Calculations on CH$_{2}$CH adsorbed on the Mo(321) surface with rev-vdW-DF2 (remark: some starts fell apart, so it may be short-lived) yield a shortest C-Mo distance (adsorbate C, surface Mo) of 2.15 Å, a shortest H-Mo distance (adsorbate H, surface Mo) of 2.02 Å, a longest carbon-hydrogen bond length in the adsorbate of 1.16 Å and a d(C–C) in the adsorbate of 1.49 Å.